interstitial H in amorphous Ga-Zn oxide (Ga:Zn = 1:1), 162-atom sample no. 6; r²SCAN + transition-state theory (remark: a learned potential made the glass; the activation energy is too high, to judge by measurements); activation energy E_a for diffusion of the defect with charge +1 between 100 and 400 °C: 1.10 eV; log D_0 (base 10, D_0 in cm²/s) from the Arrhenius relation D = D_0 exp(-E_a/kT), q = +1, 100 to 400 °C: -2.1
hydrogen interstitial (H_i) in amorphous In-Ga oxide with In:Ga = 2:1, 180-atom model no. 4; DD-PBE0 + transition-state theory with r²SCAN prefactors (remark: a learned potential made the glass; the activation energy is too high, to judge by measurements); activation energy E_a for diffusion of the defect with charge +1 between 100 and 400 °C: 1.20 eV; log D_0 (base 10, D_0 in cm²/s) from the Arrhenius relation D = D_0 exp(-E_a/kT), q = +1, 100 to 400 °C: -1.9
vacant O site in amorphous In–Ga–Zn oxide (In:Ga:Zn = 2:1:2), 161-atom model no. 3; HSE06 (relaxed in HSE06) + transition-state theory with r²SCAN prefactors (remark: a learned potential made the glass; not checked against measurements); activation energy E_a for diffusion of the defect with charge +2 between 100 and 400 °C: 1.31 eV; log D_0 (base 10, D_0 in cm²/s) from the Arrhenius relation D = D_0 exp(-E_a/kT), q = +2, 100 to 400 °C: -1.9
H_i in amorphous InGaZnO4 generated with a cooling rate of 270 K/ps, sample average; HSE06 + transition-state theory with r²SCAN prefactors (remark: a learned potential made the glass; the activation energy is too high, to judge by measurements); activation energy E_a for diffusion of the defect with charge +1 between 100 and 400 °C: 1.31 eV
vacant O site in amorphous In–Ga–Zn oxide (In:Ga:Zn = 2:1:3), 162-atom model no. 7; HSE06 + transition-state theory with r²SCAN prefactors (remark: a learned potential made the glass; not checked against measurements); activation energy E_a for diffusion of the defect with charge +2 between 100 and 400 °C: 1.43 eV; log D_0 (base 10, D_0 in cm²/s) from the Arrhenius relation D = D_0 exp(-E_a/kT), q = +2, 100 to 400 °C: -0.9
hydrogen interstitial in a-In2O3, 180-atom model no. 4; DD-PBE0 + transition-state theory with r²SCAN prefactors (remark: a learned potential made the glass; the activation energy is too high, to judge by measurements); activation energy E_a for diffusion of the defect with charge +1 between 100 and 400 °C: 1.31 eV; log D_0 (base 10, D_0 in cm²/s) from the Arrhenius relation D = D_0 exp(-E_a/kT), q = +1, 100 to 400 °C: -1.0
hydrogen interstitial in a-Ga2O3, 180-atom model no. 2; r²SCAN + transition-state theory (remark: a learned potential made the glass; the activation energy is too high, to judge by measurements); activation energy E_a for diffusion of the defect with charge +1 between 100 and 400 °C: 1.20 eV; log D_0 (base 10, D_0 in cm²/s) from the Arrhenius relation D = D_0 exp(-E_a/kT), q = +1, 100 to 400 °C: -1.4
O-vacancy defect in an a-In-Ga-O film composition of In:Ga = 1:5 (atomic), 180-atom model no. 7; HSE06 + transition-state theory with r²SCAN prefactors (remark: a learned potential made the glass; not checked against measurements); activation energy E_a for diffusion of the defect with charge +2 between 100 and 400 °C: 1.22 eV; log D_0 (base 10, D_0 in cm²/s) from the Arrhenius relation D = D_0 exp(-E_a/kT), q = +2, 100 to 400 °C: -3.2
O-vacancy defect in an a-Ga-Zn-O film composition of Ga:Zn = 5:1 (atomic), 174-atom model no. 1; HSE06 (relaxed in HSE06) + transition-state theory with r²SCAN prefactors (remark: a learned potential made the glass; not checked against measurements; corrected for the glass's own relaxation; a lower path may be missing); activation energy E_a for diffusion of the defect with charge +2 between 100 and 400 °C: 1.92 eV; log D_0 (base 10, D_0 in cm²/s) from the Arrhenius relation D = D_0 exp(-E_a/kT), q = +2, 100 to 400 °C: -1.6
hydrogen interstitial (H_i) in amorphous In-Zn oxide with In:Zn = 1:3, 153-atom model no. 4; HSE06 (relaxed in HSE06) + transition-state theory with r²SCAN prefactors (remark: a learned potential made the glass; the activation energy is too high, to judge by measurements; the highest saddle's energy is only estimated); activation energy E_a for diffusion of the defect with charge +1 between 100 and 400 °C: 1.01 eV; log D_0 (base 10, D_0 in cm²/s) from the Arrhenius relation D = D_0 exp(-E_a/kT), q = +1, 100 to 400 °C: -1.1
vacant O site in amorphous In–Ga–Zn oxide (In:Ga:Zn = 1:1:4), 156-atom model no. 4; r²SCAN + transition-state theory (remark: a learned potential made the glass; not checked against measurements); activation energy E_a for diffusion of the defect with charge +2 between 100 and 400 °C: 1.48 eV; log D_0 (base 10, D_0 in cm²/s) from the Arrhenius relation D = D_0 exp(-E_a/kT), q = +2, 100 to 400 °C: -0.4
H_i in a-In-Ga-Zn-O (In:Ga:Zn = 2:3:1), 174-atom model no. 8; HSE06 + transition-state theory with r²SCAN prefactors (remark: a learned potential made the glass; the activation energy is too high, to judge by measurements); activation energy E_a for diffusion of the defect with charge +1 between 100 and 400 °C: 1.27 eV; log D_0 (base 10, D_0 in cm²/s) from the Arrhenius relation D = D_0 exp(-E_a/kT), q = +1, 100 to 400 °C: -1.5
vacant O site in amorphous In–Ga–Zn oxide (In:Ga:Zn = 5:1:6), 162-atom model no. 5; DD-PBE0 + transition-state theory with r²SCAN prefactors (remark: a learned potential made the glass; not checked against measurements); activation energy E_a for diffusion of the defect with charge +2 between 100 and 400 °C: 1.06 eV; log D_0 (base 10, D_0 in cm²/s) from the Arrhenius relation D = D_0 exp(-E_a/kT), q = +2, 100 to 400 °C: -1.2
H_i in a-In-Ga-Zn-O (In:Ga:Zn = 1:1:2), 162-atom model no. 5; HISS + transition-state theory with r²SCAN prefactors (remark: a learned potential made the glass; the activation energy is too high, to judge by measurements); activation energy E_a for diffusion of the defect with charge +1 between 100 and 400 °C: 1.32 eV; log D_0 (base 10, D_0 in cm²/s) from the Arrhenius relation D = D_0 exp(-E_a/kT), q = +1, 100 to 400 °C: -1.4
hydrogen interstitial (H_i) in amorphous In-Ga oxide with In:Ga = 1:2, 180-atom model no. 3; DD-PBE0 + transition-state theory with r²SCAN prefactors (remark: a learned potential made the glass; the activation energy is too high, to judge by measurements); activation energy E_a for diffusion of the defect with charge +1 between 100 and 400 °C: 1.18 eV; log D_0 (base 10, D_0 in cm²/s) from the Arrhenius relation D = D_0 exp(-E_a/kT), q = +1, 100 to 400 °C: -1.1
H_i in a-In-Ga-Zn-O (In:Ga:Zn = 5:1:3), 168-atom model no. 4; HSE06 (relaxed in HSE06) + transition-state theory with r²SCAN prefactors (remark: a learned potential made the glass; the activation energy is too high, to judge by measurements); activation energy E_a for diffusion of the defect with charge +1 between 100 and 400 °C: 1.29 eV; log D_0 (base 10, D_0 in cm²/s) from the Arrhenius relation D = D_0 exp(-E_a/kT), q = +1, 100 to 400 °C: -2.2